Relaxed structures from a DFT study of one Sr atom on free-standing monolayer 1H-MoTe2 with O in place of one Te of the upper face

They can include metastable forms and reference structures, such as a clean host or a free molecule. Learned potentials proposed many of the starting structures, and made any amorphous part.

A slab (Mo21OSrTe41), relaxed in r2SCAN+rVV10:
64
Lattice="15.928 3.0653 0 -10.6187 12.2614 0 0 0 18" pbc="T T F"
Te 0 0.001 6.453
Te -1.795 3.079 6.82
Te 1.799 3.072 6.823
Te 12.366 3.089 6.824
Te 3.537 12.236 6.819
Te 7.068 12.232 6.822
Te -7.058 12.274 6.819
Te 5.327 3.075 6.885
Te 8.845 3.076 6.898
Te -3.548 6.127 6.88
Te 0.003 6.142 6.859
Te 3.547 6.127 6.898
Te 7.078 6.132 6.916
Te 10.599 6.144 6.885
Te -5.303 9.187 6.858
Te -1.772 9.196 6.882
Te 1.774 9.193 6.879
Te 5.305 9.174 6.884
Te 8.84 9.19 6.897
Te -3.542 12.27 6.881
Te -0.015 12.261 6.86
Mo 1.631 0.936 8.479
Mo 14.301 4.01 8.479
Mo 5.303 13.446 8.478
Mo 0.003 4.064 8.606
Mo -7.103 10.226 8.606
Mo 1.787 13.299 8.607
Mo 5.302 1.038 8.667
Mo 3.553 4.068 8.673
Mo 7.079 4.082 8.701
Mo 10.624 4.111 8.673
Mo -1.771 7.141 8.665
Mo 1.766 7.149 8.674
Mo 12.374 7.142 8.667
Mo -5.314 7.157 8.675
Mo 5.302 7.155 8.701
Mo 8.852 7.157 8.701
Mo -3.553 10.223 8.665
Mo 0.007 10.225 8.665
Mo 3.553 10.214 8.666
Mo 7.053 10.214 8.672
Mo -1.768 13.284 8.675
O -0.001 0 9.343
Te 1.71 2.943 10.379
Te -1.712 2.954 10.376
Te 12.522 3.079 10.378
Te -0.004 6.088 10.436
Te -5.347 9.22 10.437
Te -1.772 9.196 10.449
Te -7.207 12.265 10.378
Te 0.036 12.281 10.436
Te 3.605 12.368 10.377
Te 7 12.372 10.377
Te 5.304 3.054 10.481
Te 8.875 3.062 10.473
Te -3.538 6.122 10.46
Te 3.519 6.108 10.472
Te 7.078 6.132 10.49
Te 10.629 6.134 10.482
Te 1.774 9.205 10.459
Te 5.299 9.207 10.48
Te 8.836 9.224 10.472
Te -3.553 12.263 10.46
Sr 5.306 15.324 11.547

A slab (Mo21OSrTe41), relaxed in r2SCAN+rVV10:
64
Lattice="15.928 3.0653 0 -10.6187 12.2614 0 0 0 18" pbc="T T F"
Te 0.044 0.023 6.405
Te -1.864 3.062 6.822
Te 1.761 3.076 6.771
Te 5.292 3.059 6.841
Te 8.816 3.061 6.85
Te 12.362 3.112 6.826
Te -3.595 6.134 6.842
Te -0.046 6.122 6.814
Te 10.559 6.135 6.847
Te 5.285 9.137 6.846
Te -5.333 9.18 6.816
Te 1.74 9.159 6.832
Te 3.569 12.207 6.83
Te 7.037 12.189 6.819
Te -7.07 12.26 6.768
Te -3.554 12.262 6.85
Te -0.014 12.253 6.81
Te 3.508 6.109 6.866
Te 7.052 6.112 6.899
Te -1.794 9.185 6.855
Te 8.819 9.169 6.859
Mo 14.402 3.96 8.445
Mo 5.333 13.553 8.445
Mo 1.654 0.956 8.451
Mo 5.263 1.023 8.626
Mo 3.504 4.039 8.633
Mo -0.024 4.058 8.573
Mo 10.545 4.122 8.647
Mo -1.806 7.118 8.635
Mo 1.706 7.121 8.641
Mo -5.352 7.166 8.649
Mo 12.283 7.179 8.647
Mo 3.518 10.116 8.64
Mo -7.112 10.23 8.573
Mo -3.584 10.211 8.63
Mo -0.002 10.22 8.63
Mo -1.766 13.277 8.638
Mo 1.765 13.279 8.569
Mo 7.046 4.04 8.666
Mo 5.261 7.127 8.674
Mo 8.836 7.155 8.68
Mo 7.035 10.133 8.652
O 0.093 0.051 9.444
Te -1.764 2.937 10.321
Te 12.5 3.087 10.309
Te 3.617 12.329 10.298
Te 6.978 12.347 10.328
Te 1.679 2.942 10.354
Te 5.262 3.034 10.447
Te -3.58 6.137 10.449
Te -0.049 6.064 10.417
Te 3.473 6.08 10.436
Te -5.376 9.223 10.417
Te -1.794 9.19 10.409
Te 1.73 9.166 10.443
Te -7.219 12.258 10.354
Te -3.569 12.257 10.415
Te 0.033 12.273 10.411
Te 8.836 3.04 10.456
Te 7.047 6.102 10.451
Te 10.584 6.126 10.478
Te 5.274 9.159 10.473
Te 8.819 9.206 10.465
Sr 4.991 15.121 11.596

A slab (Mo21OSrTe41), relaxed in r2SCAN+rVV10:
64
Lattice="15.928 3.0653 0 -10.6187 12.2614 0 0 0 18" pbc="T T F"
Sr 5.307 12.909 5.905
Te -0.002 0.136 7.991
Te -1.8 3.094 8.423
Te 1.796 3.087 8.43
Te 12.401 3.102 8.424
Te -0.013 6.136 8.447
Te 5.307 9.127 8.45
Te -7.088 12.3 8.424
Te 5.329 3.074 8.474
Te 8.864 3.063 8.498
Te -3.555 6.142 8.49
Te 3.534 6.118 8.496
Te 7.091 6.113 8.514
Te 10.615 6.13 8.466
Te -5.309 9.199 8.452
Te -1.769 9.202 8.494
Te 1.748 9.162 8.459
Te 8.863 9.162 8.47
Te 3.54 12.205 8.505
Te 7.057 12.211 8.516
Te -3.548 12.266 8.487
Te -0.013 12.263 8.453
Mo 1.592 0.965 10.115
Mo 14.333 4.041 10.112
Mo 5.29 13.64 10.072
Mo -0.008 4.074 10.213
Mo -7.078 10.259 10.217
Mo 1.762 13.32 10.217
Mo 5.279 1.043 10.26
Mo 3.549 4.06 10.268
Mo 7.087 4.065 10.294
Mo 10.663 4.105 10.263
Mo -1.763 7.14 10.271
Mo 1.735 7.136 10.274
Mo 5.304 7.133 10.293
Mo 8.884 7.143 10.292
Mo 12.376 7.137 10.261
Mo -5.339 7.173 10.274
Mo 3.544 10.101 10.257
Mo 7.066 10.102 10.265
Mo -3.564 10.216 10.273
Mo 0.026 10.235 10.269
Mo -1.757 13.271 10.278
O -0.003 0.098 11.056
Te 3.65 12.338 11.914
Te 6.949 12.348 11.91
Te -1.726 2.966 11.993
Te 1.716 2.956 11.991
Te 12.548 3.091 11.986
Te -7.229 12.291 11.986
Te 5.301 3.05 12.084
Te 8.899 3.059 12.068
Te -3.548 6.126 12.055
Te -0.014 6.08 12.061
Te 3.513 6.097 12.068
Te 7.092 6.117 12.08
Te 10.649 6.117 12.088
Te -5.367 9.229 12.059
Te -1.768 9.203 12.053
Te 1.766 9.182 12.079
Te 5.3 9.171 12.095
Te 8.846 9.196 12.091
Te -3.567 12.267 12.06
Te 0.05 12.287 12.059

A slab (Mo21OSrTe41), relaxed in r2SCAN+rVV10:
64
Lattice="15.928 3.0653 0 -10.6187 12.2614 0 0 0 18" pbc="T T F"
Sr 0.082 4.007 6.105
Te 5.257 15.227 7.838
Te 12.357 3.043 8.215
Te 3.554 6.166 8.248
Te 0.006 6.285 8.216
Te 3.515 12.223 8.203
Te 7.062 12.248 8.22
Te -1.801 2.968 8.333
Te 5.342 3.085 8.29
Te 8.853 3.075 8.31
Te -3.544 6.136 8.26
Te 7.079 6.147 8.306
Te 10.597 6.136 8.271
Te -5.312 9.208 8.252
Te -1.801 9.24 8.283
Te 1.78 9.233 8.275
Te 5.315 9.205 8.259
Te 8.847 9.205 8.292
Te -7.055 12.275 8.259
Te -3.526 12.277 8.26
Te -0.02 12.257 8.253
Te 1.851 2.953 8.383
Mo 1.482 0.698 9.924
Mo 14.303 3.821 9.929
Mo 5.254 13.397 9.904
Mo 0 4.244 9.977
Mo -7.102 10.212 10.018
Mo 1.773 13.277 10.018
Mo 5.372 1.038 10.069
Mo 7.086 4.107 10.098
Mo 10.665 4.103 10.066
Mo 3.605 4.182 10.073
Mo -5.293 7.175 10.061
Mo -1.774 7.168 10.052
Mo 1.784 7.175 10.057
Mo 5.29 7.192 10.077
Mo 8.859 7.162 10.086
Mo 12.358 7.158 10.05
Mo -0.001 10.233 10.066
Mo 3.56 10.237 10.053
Mo 7.052 10.242 10.055
Mo -3.571 10.251 10.071
Mo -1.76 13.265 10.08
O 5.217 15.171 10.908
Te -1.678 2.925 11.708
Te 1.712 2.914 11.688
Te 12.503 3.05 11.824
Te -1.79 9.21 11.85
Te -7.191 12.288 11.772
Te 3.592 12.339 11.802
Te 6.983 12.367 11.783
Te 5.303 3.069 11.882
Te 8.887 3.072 11.862
Te -3.526 6.124 11.854
Te 10.647 6.135 11.877
Te 0.005 6.151 11.863
Te 3.529 6.163 11.895
Te 7.073 6.16 11.877
Te -5.356 9.224 11.853
Te 1.785 9.223 11.853
Te 5.31 9.232 11.874
Te 8.842 9.24 11.853
Te -3.538 12.27 11.894
Te 0.034 12.276 11.86

A slab (Mo21OSrTe41), relaxed in r2SCAN+rVV10:
64
Lattice="15.928 3.0653 0 -10.6187 12.2614 0 0 0 18" pbc="T T F"
Sr 1.834 13.411 6.025
Te -10.514 12.259 7.908
Te -1.773 3.074 8.338
Te 1.806 3.051 8.292
Te 5.32 3.082 8.336
Te 8.817 3.092 8.304
Te 0.017 6.133 8.325
Te -3.528 6.162 8.322
Te -5.268 9.207 8.322
Te -1.749 9.19 8.348
Te 1.8 9.19 8.321
Te 5.343 9.179 8.345
Te -7.026 12.281 8.281
Te -3.533 12.279 8.34
Te -0.03 12.265 8.338
Te 3.668 12.256 8.338
Te 7.13 12.26 8.293
Te 12.42 3.232 8.387
Te 3.554 6.127 8.358
Te 7.086 6.142 8.372
Te 10.6 6.179 8.358
Te 8.869 9.216 8.368
Mo 1.678 0.912 9.982
Mo 14.527 3.956 9.983
Mo 1.82 13.32 10.033
Mo 5.428 13.521 9.993
Mo 5.313 1.043 10.123
Mo 0.042 4.072 10.087
Mo 3.545 4.058 10.128
Mo 7.081 4.076 10.149
Mo 10.509 4.115 10.138
Mo -3.563 4.158 10.132
Mo -1.754 7.141 10.135
Mo -5.272 7.189 10.144
Mo 1.776 7.165 10.132
Mo -7.055 10.245 10.085
Mo -3.519 10.238 10.13
Mo 0.047 10.214 10.12
Mo 3.569 10.205 10.118
Mo 7.079 10.256 10.132
Mo -1.779 13.343 10.129
Mo 5.315 7.159 10.157
Mo 8.846 7.178 10.165
O -10.474 12.246 10.965
Te -1.72 2.953 11.821
Te 12.537 3.137 11.784
Te 3.652 12.397 11.813
Te 1.739 2.931 11.858
Te 5.3 3.061 11.942
Te 0.02 6.089 11.915
Te 3.527 6.108 11.928
Te 10.636 6.153 11.942
Te -5.308 9.241 11.921
Te -1.733 9.208 11.913
Te 1.803 9.22 11.929
Te 5.321 9.225 11.938
Te 8.857 9.248 11.934
Te -7.158 12.285 11.867
Te -3.532 12.284 11.923
Te 0.074 12.32 11.868
Te 7.052 12.381 11.876
Te 8.844 3.071 11.975
Te 7.081 6.132 11.95
Te -3.516 6.154 11.957

A slab (Mo21OSrTe41), relaxed in r2SCAN+rVV10:
64
Lattice="15.928 3.0653 0 -10.6187 12.2614 0 0 0 18" pbc="T T F"
Te 1.676 3.336 6.605
Te 3.538 6.31 6.613
Te -6.899 12.034 6.618
Te -3.427 12.165 6.606
Te 12.359 3.047 6.697
Te 8.782 3.053 6.709
Te 7.036 6.121 6.733
Te -0.028 6.24 6.656
Te -5.225 9.059 6.681
Te -1.768 9.164 6.71
Te 1.762 9.257 6.71
Te 5.314 9.256 6.74
Te -0.008 12.262 6.7
Te 3.521 12.306 6.685
Te -1.766 2.939 6.793
Te 5.131 2.971 6.755
Te -3.525 6.027 6.763
Te 10.592 6.104 6.756
Te 8.822 9.195 6.78
Te 6.993 12.327 6.798
Te 0.438 0.251 7.003
Mo 3.039 1.76 8.345
Mo 14.119 3.865 8.541
Mo 6.987 4.046 8.491
Mo 10.56 4.039 8.523
Mo -0.084 4.292 8.495
Mo 3.413 4.408 8.465
Mo -1.759 7.146 8.526
Mo 8.806 7.124 8.545
Mo 1.764 7.206 8.5
Mo 5.269 7.19 8.521
Mo -6.936 10.025 8.504
Mo -3.517 10.189 8.508
Mo -0.027 10.225 8.505
Mo 3.516 10.264 8.521
Mo -5.108 13.024 8.466
Mo -1.799 13.256 8.497
Mo 1.738 13.275 8.508
Mo 5.111 13.37 8.547
Mo -5.269 7.095 8.552
Mo 12.379 7.056 8.562
Mo 7.043 10.253 8.559
O 4.813 15.049 9.667
Te 5.116 2.964 10.147
Te 1.683 3.194 10.229
Te -7.021 12.118 10.227
Te -1.698 2.935 10.3
Te 8.753 3.039 10.294
Te -3.509 6.051 10.335
Te 7.012 6.084 10.303
Te 10.576 6.076 10.333
Te -1.765 9.179 10.316
Te 1.746 9.238 10.304
Te 5.282 9.236 10.327
Te 8.827 9.186 10.33
Te -0.024 12.261 10.299
Te 7.015 12.381 10.304
Te 12.3 3.005 10.361
Te 0.002 6.225 10.359
Te 3.514 6.269 10.375
Te -5.224 9.105 10.366
Te -3.454 12.184 10.372
Te 3.449 12.267 10.374
Sr 0.607 0.365 11.395

A slab (Mo21OSrTe41), relaxed in r2SCAN+rVV10:
64
Lattice="15.928 3.0653 0 -10.6187 12.2614 0 0 0 18" pbc="T T F"
Te 3.887 13.873 5.793
Sr 0.419 0.204 7.726
Te 3.497 12.357 8.343
Te 1.749 3.25 8.423
Te 3.562 6.329 8.399
Te -6.932 12.156 8.433
Te -3.386 12.201 8.399
Te -1.697 2.929 8.526
Te 8.801 3.079 8.512
Te 12.309 3.077 8.458
Te -3.504 6.061 8.501
Te 10.598 6.115 8.55
Te 0.016 6.225 8.468
Te 7.055 6.152 8.521
Te -5.216 9.128 8.484
Te -1.74 9.183 8.49
Te 8.841 9.223 8.515
Te 1.778 9.265 8.504
Te 5.305 9.29 8.545
Te 0.024 12.291 8.544
Te 7.05 12.374 8.485
Te 5.217 3.029 8.598
O 5.039 15.181 10.004
Mo 3.184 1.852 10.251
Mo 14.042 3.884 10.307
Mo 10.561 4.045 10.343
Mo 7.051 4.102 10.312
Mo -0.023 4.226 10.272
Mo 3.427 4.459 10.284
Mo -5.255 7.109 10.296
Mo 12.428 7.091 10.298
Mo -1.754 7.155 10.293
Mo 1.803 7.215 10.3
Mo 5.287 7.195 10.311
Mo 8.815 7.181 10.313
Mo -6.97 10.124 10.279
Mo -3.477 10.227 10.294
Mo 0 10.214 10.304
Mo 3.495 10.316 10.331
Mo 7.095 10.317 10.298
Mo -5.06 13.022 10.285
Mo 5.102 13.194 10.282
Mo -1.799 13.298 10.312
Mo 1.824 13.34 10.309
Te -1.699 2.932 12.046
Te 5.179 3.008 11.977
Te 8.776 3.066 12.133
Te 1.725 3.168 12.077
Te -3.5 6.065 12.09
Te 7.05 6.149 12.107
Te 10.612 6.139 12.083
Te 0.013 6.193 12.108
Te -5.236 9.142 12.092
Te -1.749 9.177 12.104
Te 1.768 9.246 12.116
Te 8.842 9.241 12.091
Te 5.32 9.289 12.072
Te -7.021 12.18 12.072
Te 0.02 12.285 12.075
Te 7.035 12.402 12.076
Te 12.341 3.058 12.178
Te 3.545 6.294 12.199
Te -3.425 12.194 12.197
Te 3.503 12.311 12.207

A slab (Mo21OSrTe41), relaxed in r2SCAN+rVV10:
64
Lattice="15.928 3.0653 0 -10.6187 12.2614 0 0 0 18" pbc="T T F"
Sr 2.065 1.181 6.056
Te 5.07 15.196 7.534
Te 12.277 3.068 8.147
Te -3.424 12.167 8.147
Te 3.493 12.2 8.145
Te -1.795 2.996 8.23
Te 8.764 3.047 8.224
Te 10.564 6.125 8.233
Te -0.026 6.212 8.214
Te 3.531 6.301 8.157
Te -5.24 9.085 8.225
Te 1.733 9.219 8.23
Te 5.314 9.213 8.236
Te -0.026 12.244 8.185
Te 7.025 12.278 8.226
Te 5.142 2.984 8.33
Te 1.665 3.27 8.284
Te -3.525 6.061 8.264
Te 7.035 6.116 8.265
Te -1.777 9.163 8.251
Te 8.837 9.198 8.277
Te -6.956 12.063 8.296
Mo 14.21 3.868 9.857
Mo 1.741 13.275 9.938
Mo 5.16 13.452 9.857
Mo 3.142 1.82 10.012
Mo 7.004 4.049 10.033
Mo 10.539 4.07 10.003
Mo -0.116 4.229 10.041
Mo 3.422 4.44 10.046
Mo 12.356 7.067 10.031
Mo 1.763 7.194 10.047
Mo 5.27 7.179 10.049
Mo -6.997 10.027 10.04
Mo -3.523 10.202 10.048
Mo -0.025 10.236 10.027
Mo 3.515 10.208 10.01
Mo 7.036 10.244 10.034
Mo -5.066 13.028 10.041
Mo -1.78 13.253 10.019
Mo -5.265 7.105 10.061
Mo -1.759 7.139 10.055
Mo 8.81 7.14 10.051
O 5.111 15.22 10.618
Te -1.738 2.845 11.73
Te 5.15 2.982 11.739
Te 12.424 3.053 11.73
Te 3.554 12.342 11.737
Te 6.923 12.408 11.733
Te 8.796 3.045 11.818
Te 1.68 3.168 11.822
Te -3.513 6.031 11.843
Te 7.033 6.1 11.83
Te 10.585 6.09 11.832
Te -1.759 9.18 11.842
Te 5.293 9.245 11.835
Te 8.816 9.211 11.831
Te 1.752 9.255 11.834
Te -7.026 12.127 11.812
Te 0.034 12.291 11.802
Te -0.012 6.187 11.885
Te 3.521 6.289 11.944
Te -5.257 9.112 11.88
Te -3.414 12.186 11.93

A slab (Mo21OSrTe41), relaxed in r2SCAN+rVV10:
64
Lattice="15.928 3.0653 0 -10.6187 12.2614 0 0 0 18" pbc="T T F"
Te 5.49 15.114 6.469
Te -1.919 3.309 6.801
Te -6.894 12.15 6.761
Te 1.606 2.948 6.922
Te -0.022 6.284 6.874
Te -5.256 9.15 6.942
Te 7.145 12.132 6.894
Te 5.255 3.048 6.961
Te 3.475 6.101 6.999
Te 7.023 6.098 7.035
Te 10.551 6.064 7.021
Te -3.576 6.179 6.974
Te 8.839 9.132 7.014
Te 5.264 9.177 7.011
Te -1.763 9.258 6.996
Te 1.77 9.251 7.048
Te -3.495 12.294 7.023
Te 8.902 3.09 7.107
Te 0.028 12.349 7.053
Te 3.487 12.329 7.071
Te 12.834 3.327 7.564
Mo -0.498 1.635 8.374
Mo 1.898 0.661 8.507
Mo 5.481 13.315 8.623
Mo 3.437 4.002 8.734
Mo -0.174 4.315 8.668
Mo -7.039 10.19 8.689
Mo -5.389 13.26 8.745
Mo 6.98 4.037 8.814
Mo 1.707 7.14 8.79
Mo 5.238 7.132 8.808
Mo 8.808 7.115 8.83
Mo -5.32 7.163 8.785
Mo -1.768 7.186 8.769
Mo 12.231 7.207 8.773
Mo -3.566 10.219 8.784
Mo 3.569 10.24 8.832
Mo 7.065 10.181 8.783
Mo -0.03 10.266 8.826
Mo -1.763 13.29 8.868
Mo 10.595 4.169 8.95
Mo 1.69 13.284 8.958
O -10.441 12.168 9.431
Te 1.497 2.821 10.294
Te -1.884 2.906 10.366
Te -7.141 12.174 10.543
Te 7.11 12.288 10.526
Te 5.169 3.015 10.567
Te 3.447 6.038 10.556
Te 7.002 6.093 10.6
Te -3.549 6.158 10.579
Te -0.055 6.157 10.615
Te -5.331 9.194 10.566
Te -1.805 9.211 10.59
Te 1.76 9.207 10.587
Te 5.303 9.172 10.609
Te 8.828 9.194 10.588
Te -3.609 12.268 10.578
Te 3.659 12.371 10.571
Te 8.758 3.08 10.654
Te 10.559 6.191 10.681
Te -0.062 12.234 10.718
Te 12.154 2.992 10.98
Sr 15.31 3.108 11.531

A slab (Mo21OSrTe41), relaxed in r2SCAN+rVV10:
64
Lattice="15.928 3.0653 0 -10.6187 12.2614 0 0 0 18" pbc="T T F"
Te 5.146 15.236 6.497
Te 12.282 3.048 6.868
Te 3.531 6.261 6.92
Te -3.483 12.181 6.902
Te -0.054 12.24 6.939
Te 3.474 12.216 6.861
Te -1.736 3.006 6.988
Te 1.697 3.134 7.015
Te 8.758 3.054 6.986
Te -3.521 6.054 7.013
Te 7.036 6.114 7.023
Te 10.585 6.12 6.998
Te 0.007 6.191 6.962
Te -5.247 9.117 6.97
Te -1.781 9.159 6.989
Te 1.748 9.214 6.98
Te 5.316 9.224 6.997
Te 8.833 9.204 7.029
Te -7.081 12.158 7.032
Te 7.06 12.314 6.983
Te 5.15 2.989 7.139
Mo 14.153 3.881 8.594
Mo 5.138 13.389 8.59
Mo 1.733 13.272 8.684
Mo 3.147 1.827 8.846
Mo 7.026 4.067 8.815
Mo 10.564 4.052 8.76
Mo -0.044 4.239 8.8
Mo 3.408 4.43 8.831
Mo -5.266 7.116 8.805
Mo -1.75 7.134 8.795
Mo 8.815 7.144 8.807
Mo 12.39 7.058 8.788
Mo 1.775 7.191 8.804
Mo 5.274 7.181 8.809
Mo -6.958 10.076 8.798
Mo -3.522 10.203 8.799
Mo -0.026 10.222 8.767
Mo 3.517 10.242 8.762
Mo 7.043 10.27 8.791
Mo -5.096 13.013 8.826
Mo -1.804 13.256 8.772
O 5.088 15.201 9.44
Te -1.696 2.871 10.499
Te 5.182 3 10.52
Te 12.405 3.022 10.506
Te 0.015 12.277 10.535
Te 3.513 12.342 10.515
Te 6.96 12.422 10.5
Te 8.814 3.042 10.578
Te -3.508 6.039 10.581
Te 7.043 6.121 10.598
Te 10.598 6.087 10.575
Te -0.003 6.207 10.638
Te -5.237 9.11 10.634
Te -1.756 9.173 10.584
Te 8.824 9.219 10.578
Te 1.756 9.258 10.576
Te 5.294 9.258 10.579
Te 1.693 3.206 10.67
Te 3.531 6.307 10.71
Te -7.004 12.115 10.655
Te -3.411 12.179 10.693
Sr 0.343 0.196 11.503
